DFT results

crystal & system & method & Sc–O(leaving group) distance [Å] & length of the new Sc-Cl bond [Å] & angle between the newly formed bond and the leaving-group bond [degrees] \\
\hline
second intermediate in the aqueous cleavage of the Sc-O bond of Sc(OH)2(H2O)-OSi(OH)3 (a cluster model of a silicate of Sc) by HCl & 3 further explicit waters, etchant at 1 mol/L, its parts already together, a path on which the metal first binds the new group; at this point: with the bond whole and a new group other than water on the metal & B3LYP-D4/C-PCM & 2.317 & 2.523 & 85 \\